crystal & case & theory & remark & log10 of the net rate per site in s⁻¹ at 150 °C, for this reaction in the absence of competing ones & log10 of the net rate per site in s⁻¹ at 250 °C, for this reaction in the absence of competing ones & log10 of the net rate per site in s⁻¹ at 350 °C, for this reaction in the absence of competing ones \\
\hline
amorphous SiO$_{2}$ surface with an OH density of 4.1 nm⁻² & reaction O-H* + Ru(EtCp)2 → O-Ru(EtCp)* + EtCpH (Ru(EtCp)2 = bis(ethylcyclopentadienyl)ruthenium) at a full inhibitor layer of acetylacetone (enol) (bound by Hacac → C5H7O2* + H*; 0.7 per nm²), at a gas pressure of 10 Pa, in a 1.45 nm² simulation cell & transition-state theory on r²SCAN+rVV10 & not checked against measurements; one patch of a glass that a learned potential made; the product can fall back, so it assumes a further step that takes 1 s; the slab has a lower form; with estimated vibrations & -15.4 & -14.7 & -14.0 \\